Calculated properties

| Compound | Space group | Method | Remark | Highest phonon wavenumber at q = 0 (without LO–TO splitting) [1/cm] |
|---|---|---|---|---|
| monoclinic GaK3P2 | C2/c, monoclinic | PET-OMat-S (machine-learned potential) | without LO-TO splitting | 468 |
| monoclinic BiAuTe4 | P2/m, monoclinic | PET-MAD-S 1.6 (machine-learned potential) | without LO-TO splitting | 165 |